Computed values

At the RPBE//r2SCAN+rVV10 level, the ligand transfer F* + BCl3 → Cl* + BFCl2, which hands Cl to a top Al atom (originally bonded to 6 F; already with 1 Cl in place of as many F) on 6-coordinate surface site on α-AlF<sub>3</sub>(01-12) (surface unit cell of 1.92 nm²) (remark: not checked against measurements) shows an adsorption energy before reaction (negative if bound) of 0.23 eV.